First-principles data

## AuGe (P63/mmc)
PBEsol results
remark: without LO-TO splitting
highest-frequency Γ mode without LO–TO splitting: 166 cm⁻¹

## CB4Cl6O (R3m)
HSE06+D3(BJ) results
remark: without LO-TO splitting
highest-frequency Γ mode without LO–TO splitting: 2255 cm⁻¹

## SrPd₂SiAs (I4mm)
PBEsol results
remark: without LO-TO splitting
highest-frequency Γ mode without LO–TO splitting: 312 cm⁻¹

## Au2O3 (Fdd2)
r²SCAN results
remark: without LO-TO splitting
highest-frequency Γ mode without LO–TO splitting: 620 cm⁻¹

## Cu₄Si (I4/m)
HISS results
remark: without LO-TO splitting
highest-frequency Γ mode without LO–TO splitting: 268 cm⁻¹

## Mg₄Au₂In (R3̄m)
PBEsol results
remark: without LO-TO splitting
highest-frequency Γ mode without LO–TO splitting: 273 cm⁻¹

## CuSiAsSe (R3m), at the lattice parameters of CuSiAsS
PBEsol results
remark: without LO-TO splitting
highest-frequency Γ mode without LO–TO splitting: 476 cm⁻¹

## NiTe₂ (Pnnm)
HSE06 results
remark: without LO-TO splitting
highest-frequency Γ mode without LO–TO splitting: 209 cm⁻¹

## Ti₂PdCu (P4/mmm), at the lattice parameters of Sc₂PdCu
HSE06 results
remark: doubtful; without LO-TO splitting
highest-frequency Γ mode without LO–TO splitting: 190 cm⁻¹

## TaZrMo₄ (F4̄3m)
PBEsol results
remark: without LO-TO splitting
highest-frequency Γ mode without LO–TO splitting: 355 cm⁻¹

## RbNaMg₂As₂ (P4mm), at the lattice parameters of KNaMg₂As₂
PBEsol results
remark: without LO-TO splitting
highest-frequency Γ mode without LO–TO splitting: 302 cm⁻¹

## Hf₂SnSSe₅ (P3m1), +2.4% [112̄0] uniaxial strain, lateral dimensions fixed
r2SCAN+D3(BJ) results
remark: without LO-TO splitting
highest-frequency Γ mode without LO–TO splitting: 293 cm⁻¹